Simulation summary

formula & case & method & remark & result \\
\hline
bare TiN(100) & reaction Ru(EtCp)(NC4H4) → Ru(EtCp)* + NC4H4* (Ru(EtCp)(NC4H4) = (ethylcyclopentadienyl)(pyrrolyl)ruthenium) at a full inhibitor layer of acetylacetone (enol) (bound by Hacac → C5H7O2* + ½ H2; 3.4 per nm²), 1.78 nm² cell, gas at 10 Pa & transition-state theory on r²SCAN+rVV10 & not checked against measurements; a surface atom is drawn up, over an unknown barrier; from a constrained structure, not a true saddle; its electronic state is in doubt; the final products' energy is unknown; with estimated vibrations & log10 of the net rate per site in s⁻¹, ignoring competing reactions (150 °C) -72.9; log10 of the net rate per site in s⁻¹, ignoring competing reactions (250 °C) -59.2; log10 of the net rate per site in s⁻¹, ignoring competing reactions (350 °C) -49.9 \\
amorphous HfO2 with 6.7 F per nm² & reaction [C4H9S]* + MoO2Cl2 → Cl* + [C4H9S]MoO2Cl at a full inhibitor layer of butanethiol (bound by BuSH + F* → C4H9S* + HF; 4.2 per nm²), less one molecule per cell,, 1.19 nm² cell, gas at 10 Pa & transition-state theory on r²SCAN+rVV10 & not checked against measurements; from a constrained structure, not a true saddle; one patch of a glass that a learned potential made; other bonds change too; the slab has a lower form; the true top may be higher; with estimated vibrations & log10 of the net rate per site in s⁻¹, ignoring competing reactions (250 °C) 1.5; log10 of the net rate per site in s⁻¹, ignoring competing reactions (400 °C) 0.9; log10 of the net rate per site in s⁻¹, ignoring competing reactions (550 °C) 0.6 \\
methylated a-SiO₂ representing SiOCH, with surface densities of 2.8 nm⁻² for Si-CH₃ and 1.4 nm⁻² for OH & reaction CCTBA → Co2(CO)5(C6H10)* + CO (CCTBA = dicobalt hexacarbonyl tert-butylacetylene), 1.45 nm² cell, gas at 10 Pa & transition-state theory on ωB97M-V//r²SCAN+rVV10 & r2SCAN+rVV10 missed its lab check on sticking probabilities; from a constrained structure, not a true saddle; its electronic state is in doubt; one patch of a glass that a learned potential made; the slab may have a lower form; with estimated vibrations & log10 of the net rate per site in s⁻¹, ignoring competing reactions (150 °C) -10.1; log10 of the net rate per site in s⁻¹, ignoring competing reactions (250 °C) -8.8; log10 of the net rate per site in s⁻¹, ignoring competing reactions (350 °C) -7.9; log10 of the net rate per site in s⁻¹, ignoring competing reactions (450 °C) -7.2 \\
bare Cu(111) surface & reaction Ru(tmm)(CO)3 → Ru(tmm)(CO)2* + CO* (Ru(tmm)(CO)3 = tricarbonyl(trimethylenemethane)ruthenium) at a full inhibitor layer of butyl(dimethylamino)dimethylsilane (bound by SiMe2(nBu)(NMe2) → SiC8H20N* + ½ H2; 1.3 per nm²), less one molecule per cell,, 1.48 nm² cell, gas at 10 Pa & transition-state theory on optB88-vdW//r²SCAN+rVV10 & not checked against measurements; the product can fall back, so it assumes a further step that takes 1 s; with estimated vibrations & log10 of the net rate per site in s⁻¹, ignoring competing reactions (150 °C) 0.4; log10 of the net rate per site in s⁻¹, ignoring competing reactions (250 °C) -1.8; log10 of the net rate per site in s⁻¹, ignoring competing reactions (350 °C) -3.6 \\
bare W(110) surface & reaction [C4H11O3Si]H* + HfCp(NMe2)3 → [C4H11O3Si]Hf(C5H5)(NMe2)2* + HNMe2 (HfCp(NMe2)3 = (cyclopentadienyl)tris(dimethylamido)hafnium) at a full inhibitor layer of butyltrihydroxysilane (bound by Si(nBu)(OH)3 → SiC4H11O3* + ½ H2; 5.4 per nm²), 1.48 nm² cell, gas at 10 Pa & transition-state theory on r²SCAN+rVV10 & not checked against measurements; from a constrained structure, not a true saddle; the final products' energy is unknown; with estimated vibrations & log10 of the net rate per site in s⁻¹, ignoring competing reactions (150 °C) -62.0; log10 of the net rate per site in s⁻¹, ignoring competing reactions (250 °C) -51.5; log10 of the net rate per site in s⁻¹, ignoring competing reactions (350 °C) -44.4 \\
H-terminated Ru(0001) with one H atom in every fcc hollow & reaction Hf(NEtMe)4 → Hf(NEtMe)3* + NEtMe* (Hf(NEtMe)4 = tetrakis(ethylmethylamido)hafnium), 1.01 nm² cell, gas at 10 Pa & transition-state theory on rev-vdW-DF2//r²SCAN+rVV10 & this method missed its lab check on sticking probabilities; a lower path may exist; another reaction may be faster; crowded by its periodic images; the product can fall back, so it assumes a further step that takes 1 s; with estimated vibrations & log10 of the net rate per site in s⁻¹, ignoring competing reactions (150 °C) -11.5; log10 of the net rate per site in s⁻¹, ignoring competing reactions (250 °C) -12.5; log10 of the net rate per site in s⁻¹, ignoring competing reactions (350 °C) -13.1; log10 of the net rate per site in s⁻¹, ignoring competing reactions (450 °C) -13.5 \\